{"formula": "Sc6CrTe2", "sg": "#189", "case": "I-for-Te substitution (I_{Te}), 1 in 6", "xc": "r²SCAN", "substitution energy [eV]": 1.46}
{"formula": "RbSnBi", "sg": "#186", "case": "Al-for-Sn substitution (Al_{Sn}), 1 in 8", "xc": "r²SCAN", "substitution energy [eV]": 0.76}
{"formula": "NpCuPO", "sg": "#129", "case": "Lu-for-Np substitution (Lu_{Np}), 1 in 8", "xc": "r²SCAN", "substitution energy [eV]": -1.75}
{"formula": "Pt6CuSb", "sg": "#123", "case": "Co-for-Pt substitution (Co_{Pt}) (next to 4 Cu and 8 Pt), 1 in 24", "xc": "SevenNet-l3i5 (machine-learned potential)", "substitution energy [eV]": 0.19}
{"formula": "NaCl-type InAs", "case": "Bi-for-As substitution (Bi_{As}), 1 in 16", "xc": "GGA-PBEsol", "substitution energy [eV]": 0.39}
{"formula": "TiVO3", "sg": "#1", "case": "Pt-for-Ti substitution (Pt_{Ti}) (site 3 of 4), 1 in 8", "xc": "HSE", "remark": "not the ground state; doubtful: it includes the strain energy of another functional's geometry", "substitution energy [eV]": 7.20}
{"formula": "SrSi2", "sg": "P4332", "case": "Al substituting for Si, 1 in 16", "xc": "r²SCAN", "remark": "doubtful", "substitution energy [eV]": 0.05}
{"formula": "CaF2", "sg": "Pnma", "case": "Ba substituting for Ca, 1 in 8", "xc": "WC", "remark": "doubtful: it includes the strain energy of another functional's geometry", "substitution energy [eV]": 0.78}